SrPbFeNbO₆ (space group F-43m, #216) by revTPSS (remark: not the ground state; doubtful: the cell and its end members may not have kept one structure) -> energy of mixing from Sr2FeNbO6 and Pb2FeNbO6 in the Fm-3m structure -1.185 meV/atom